| Compound | Symmetry | Theory | Result |
|---|---|---|---|
| C4H14O8P2Zn | C2/c | r²SCAN+rVV10 | density of states effective mass for electrons 1.2 mₑ; N_c at 300 K 3.2e+19 cm⁻³; spacing of the two lowest CBs 1.12 eV; hole effective mass m_p* 1.8 mₑ; valence-band density-of-states effective mass 9.7 mₑ; N_v at 300 K 7.5e+20 cm⁻³ |
| monoclinic Mg2CaSr3Ba2Si4O16 | #6 | r2SCAN | density of states effective mass for electrons 0.44 mₑ; N_c at 300 K 7.2e+18 cm⁻³; spacing of the two lowest CBs 0.38 eV; hole effective mass m_p* 4.3 mₑ; valence-band density-of-states effective mass 7.4 mₑ; N_v at 300 K 5.1e+20 cm⁻³ |
| Rb2PbPu3O12 | R-3m | r2SCAN | density of states effective mass for electrons 12 mₑ; N_c at 300 K 1e+21 cm⁻³; separation between the lowest conduction band and the next one of the same spin 0.00 eV; hole effective mass m_p* 14 mₑ; valence-band density-of-states effective mass 9.8 mₑ; N_v at 300 K 7.7e+20 cm⁻³ |
| Li4CrSbO6 | C2 | r²SCAN+U | density of states effective mass for electrons 0.87 mₑ; N_c at 300 K 2e+19 cm⁻³; separation between the lowest conduction band and the next one of the same spin 0.28 eV; hole effective mass m_p* 8.7 mₑ; valence-band density-of-states effective mass 12 mₑ; N_v at 300 K 1e+21 cm⁻³ |